| crystal | space group | measured | theory | computed bandgap [eV] |
|---|---|---|---|---|
| KSb | P2_1/c, monoclinic | band gap 0.9 eV | r²SCAN+D3 | 0.97 |